First-principles data

When F on C's site in 4H-SiC (space group P63mc) (4H polytype, hexagonal (h) C site, charge +3) is calculated with hybrid DFT (HSE06) (remark: rough, as a distortion around the defect is nearly unstable), the minimum principal value of the onsite force-constant tensor Φ_ii of the fluorine atom is 3.2 eV/Å², the F self-force constant in the principal direction of intermediate stiffness is 3.5 eV/Å² and the on-site IFC of F (stiffest axis) is 4.3 eV/Å².
When a surface Hf atom (bonded to 6 O and H, and to C of the adsorbate; 0.8 Å below the adsorbate-free surface's top heavy atom) beside intact adsorbed GaEt3 on clean m-HfO2(-111) (coverage 0.76 × 10¹⁴ cm⁻²) is calculated with r2SCAN on r2SCAN+rVV10 geometries, the Bader effective charge of hafnium in the ground state is 2.64 e and the Hf Bader charge (core-hole state, incl. hole charge) is 2.73 e.